Simulation summary

* AcCN2F [P21/m], (010) surface, 10.3 Å film: SevenNet-0 (machine-learned potential) surface energy per unit area 0.56 J/m2
* MgZr(001) slab [P4/nmm, No. 129], 9.5 Å thin film: PBEsol surface energy per unit area 0.94 J/m2